Computed values

Al7Cu16Zr6 (Fm-3m, no. 225) by r2SCAN meta-GGA -> net spin moment 0.00 μ_B/atom
AgRhBa2 (Amm2, no. 38) by r2SCAN meta-GGA -> net spin moment 0.00 μ_B/atom
Cu8Ir (P-31m, no. 162) by r2SCAN meta-GGA -> net spin moment 0.00 μ_B/atom
MgYb2Si2 (P4/mbm, no. 127) by r²SCAN+rVV10 -> net spin moment 0.00 μ_B/atom
alpha-CdCs2I4 (P21/m, no. 11) by r²SCAN+rVV10 -> net spin moment 0.00 μ_B/atom
MgBi2S4 (Cm, no. 8) by r²SCAN+rVV10 -> net spin moment 0.00 μ_B/atom
TiAg2O3 (C2/m, no. 12) by r²SCAN+rVV10 -> net spin moment 0.00 μ_B/atom
Cu4PdPr (F-43m, no. 216) by r2SCAN meta-GGA (remark: 4f moments left out) -> net spin moment 0.00 μ_B/atom
Tl2Zr3P2 (P-3m1, no. 164) by r²SCAN+rVV10 -> net spin moment 0.14 μ_B/atom
Pa2N2Te (P-3m1) by r²SCAN+rVV10 -> net spin moment 0.00 μ_B/atom
K3Mg2F7 (I4/mmm) by r2SCAN meta-GGA -> net spin moment 0.00 μ_B/atom
PtRuZr2As2 (P21/m, no. 11) by DFT (PBEsol) -> net spin moment 0.00 μ_B/atom
CrIBr2 (C2/m, no. 12) by r²SCAN+rVV10 (remark: the magnetic order is undecided) -> net spin moment 0.75 μ_B/atom
SnCl2F2 (I4/mmm, no. 139) by r²SCAN+rVV10 -> net spin moment 0.00 μ_B/atom
Al3BaRbSi (P4/nmm, no. 129) by r2SCAN meta-GGA -> net spin moment 0.00 μ_B/atom
RbHo3Al10C10 (P21/m) by r2SCAN meta-GGA (remark: 4f moments left out) -> net spin moment 0.00 μ_B/atom